ZnSe (F-43m) with P on 3.12% of the Se sites (6.9×10²⁰ cm⁻³), periodic array of neutral dopants, at the undoped r2SCAN lattice, no spin-orbit coupling by r²SCAN (remark: the same calculation in HSE06 missed its lab check) → absorption-edge blueshift 0.207 eV, m*_opt (holes) 0.709 m₀, Drude plasma frequency 1.16 eV
InGaZnO4 (R3m) with [W_In] = 4.9×10²⁰ cm⁻³ (4% of all In sites), layered crystal, Ga and Zn never sharing a layer, neutral dopant supercell, cell not relaxed after doping (undoped r2SCAN lattice), 3m site, no spin-orbit by r²SCAN (remark: the same calculation in HSE06 missed its lab check; dopant states pin the Fermi level, so the carrier count is an estimate) → ΔEBM (pristine host, rigid-band model, equal electron density) 0.666 eV, optical effective mass of the undoped host in the rigid-band approximation at the same electron concentration 0.331 m₀, unscreened plasma energy Ep for an equal density of conduction electrons in the frozen band structure of the undoped crystal 1.21 eV
R3m InGaZnO4 with 11.1% of the In atoms replaced by Re (1.4×10²¹ cm⁻³), layered Ga/Zn ordering, periodically repeated neutral impurities, r2SCAN lattice of the pure host crystal, spin-orbit coupling not included by HSE06 on r2SCAN geometries (remark: this method missed its lab check) → ΔEBM (pristine host, rigid-band model, equal electron density) 1.341 eV, optical effective mass of the undoped host in the rigid-band approximation at the same electron concentration 0.455 m₀, unscreened plasma energy Ep for an equal density of conduction electrons in the frozen band structure of the undoped crystal 2.03 eV
germanium-doped InSb (F-43m) with a dopant concentration of 9.0×10²⁰ atoms/cm³ (6.25% of the antimony replaced), neutral dopants in a periodic supercell, lattice constants fixed at the undoped r2SCAN+rVV10 values, without SOC by HSE06 on r2SCAN geometries (remark: this method missed its lab check) → Moss–Burstein shift from rigid-band doping of the pure host to the same hole concentration 0.608 eV, optical effective mass m*_opt (undoped host, rigid bands, same hole concentration) 0.393 m₀, bare plasma energy for the same number of holes in the rigid bands of the undoped host 1.78 eV
orthorhombic MgZnO2 (Pmc2₁) doped with In at 3.12% of the Zn sites, i.e. 6.6×10²⁰ In per cm³, atomically ordered alloy, neutral dopants on a regular lattice, r2SCAN cell of the dopant-free crystal, SOC off by r²SCAN (remark: the same calculation in HSE06 missed its lab check) → ΔEBM (pristine host, rigid-band model, equal electron density) 0.760 eV, optical effective mass of the undoped host in the rigid-band approximation at the same electron concentration 0.439 m₀, unscreened plasma energy Ep for an equal density of conduction electrons in the frozen band structure of the undoped crystal 1.44 eV
P6₃mc phase of ZnO with 1.39% of its zinc atoms replaced by tantalum (5.9×10²⁰ cm⁻³), regular array of uncharged dopant atoms, r2SCAN-optimized cell of the undoped host, site point group 3m, spin-orbit effects omitted by TASK on r2SCAN geometries (remark: the same calculation in HSE06 missed its lab check; another form is close in energy, and other methods may prefer it) → ΔEBM (pristine host, rigid-band model, equal electron density) 0.882 eV, optical effective mass of the undoped host in the rigid-band approximation at the same electron concentration 0.398 m₀, unscreened plasma energy Ep for an equal density of conduction electrons in the frozen band structure of the undoped crystal 1.43 eV
bromine-doped CdTe (F-43m) with a dopant concentration of 4.5×10²⁰ atoms/cm³ (3.12% of the tellurium replaced), neutral dopants in a periodic supercell, lattice constants fixed at the undoped r2SCAN+rVV10 values, without SOC by TASK on r2SCAN geometries (remark: the same calculation in HSE06 missed its lab check) → ΔEBM (pristine host, rigid-band model, equal electron density) 0.989 eV, optical effective mass of the undoped host in the rigid-band approximation at the same electron concentration 0.396 m₀, unscreened plasma energy Ep for an equal density of conduction electrons in the frozen band structure of the undoped crystal 1.25 eV
mercury-doped InAs (F-43m) with a dopant concentration of 5.6×10²⁰ atoms/cm³ (3.12% of the indium replaced), neutral dopants in a periodic supercell, lattice constants fixed at the undoped r2SCAN+rVV10 values, without SOC by HSE06 on r2SCAN geometries (remark: this method missed its lab check) → absorption-edge blueshift 0.299 eV, m*_opt (holes) 0.446 m₀, Drude plasma frequency 1.31 eV